rhombohedral BaCaPBr (R3m) by DFT-r2SCAN (remark: doubtful) -> hole mass (harmonic mean over directions) 0.980 m_e
trigonal In2SnGeTe6 (P31m) by HSE06+D3(BJ) -> hole mass (harmonic mean over directions) 0.357 m_e, shear modulus (Hill average) 17.83 GPa, Young's modulus (Hill average) 45.54 GPa, highest zone-centre vibration of the computed cell 265.1 cm⁻¹, energy of mixing from InGeTe3 and InSnTe3 in the P-31m structure 2.512 meV/atom, Poisson's ratio (Hill average) 0.277
monoclinic AgZnAlS3 (Cm) by vdW-DF3-opt1 -> hole mass (harmonic mean over directions) 1.170 m_e
RbCdYBr6 (P312) by DFT-PBEsol (remark: doubtful: two programs disagree under PBEsol) -> hole mass (harmonic mean over directions) 3.357 m_e
rhombohedral HfSn3S5Se3 (R3m) by optB88-vdW -> hole mass (harmonic mean over directions) 0.374 m_e
HfAuGa (F-43m) by DFT (LDA) -> hole mass (harmonic mean over directions) 0.779 m_e, shear modulus (Hill average) 59.08 GPa, Young's modulus (Hill average) 156.6 GPa, elastic constant C11 201.8 GPa, elastic constant C12 122.7 GPa
monoclinic Sr4Mg2SbAs3 (Cm) by r2SCAN+rVV10 -> hole mass (harmonic mean over directions) 0.438 m_e
Bi2S2Te (C2/m) by N12 -> hole mass (harmonic mean over directions) 0.939 m_e
tetragonal LiGaS2 (I-42d) by DFT-r2SCAN -> hole mass (harmonic mean over directions) 0.624 m_e
tetragonal AgAl2AsTe2 (I-4m2) by DFT-r2SCAN (remark: doubtful) -> hole mass (harmonic mean over directions) 0.317 m_e
Zn2ScIn3O8 (R-3m) by DFT-r2SCAN -> hole mass (harmonic mean over directions) 1.315 m_e
rhombohedral NaSc2NbO6 (R3) by DFT-r2SCAN -> hole mass (harmonic mean over directions) 2.505 m_e, highest zone-centre vibration of the computed cell 711.7 cm⁻¹
tetragonal Sr4SnS5 (I4/mmm) by WC -> hole mass (harmonic mean over directions) 0.148 m_e
rhombohedral CsMgZnBO3Br2 (R3) by vdW-DF-cx (remark: doubtful) -> hole mass (harmonic mean over directions) 2.357 m_e
BaBi2B2O7 (R32) by DFT-PBEsol -> hole mass (harmonic mean over directions) 1.282 m_e
monoclinic MgZn2Cd3Se3Te3 (Cm) by DFT-r2SCAN -> hole mass (harmonic mean over directions) 0.263 m_e, highest zone-centre vibration of the computed cell 243.2 cm⁻¹, energy of mixing from MgCdSeTe and ZnCdSeTe in the R3m structure 0.217 meV/atom